formula  symmetry  system  theory  remark  result
surface reaction TiNCl(ads) → TiN(ads) + Cl(ads) on TiN(100) with mixed N/Ti termination  -  -  rev-vdW-DF2  this method puts whole depositions too far uphill  reaction energy (each species adsorbed separately) 1.05 eV
a free-standing (111) film of 5 cation layers cut from polar orthorhombic (Pca21) ZrO2  -  polar axis c, with 1 × (O replaced by N on the positive face and H⁺ added on the negative face) per 46 Å² cell  r2SCAN+rVV10  not checked against measurements  effective coordination number in cation layer 1 (counted from the polarization's positive face) 5.5; effective coordination number in cation layer 2 (counted from the polarization's positive face) 6.7; effective coordination number in cation layer 3 (counted from the polarization's positive face) 6.7; effective coordination number in cation layer 4 (counted from the polarization's positive face) 6.7; effective coordination number in cation layer 5 (counted from the polarization's positive face) 5.8
gas-phase dissociation RuCpMe(CO)2⁺ → RuMe(CO)2 + Cp⁺  -  -  ωB97M-V//ωB97X-D3(BJ)  not checked against measurements  dissociation energy at 0 K 4.81 eV
HfN  Fm3̄m, No. 225  random distribution of O on the N sublattice, N-site fraction 24%, overall site fraction 12.0/100  r2SCAN on PBEsol geometries  -  density of states at the Fermi level 0.29 states/(eV atom)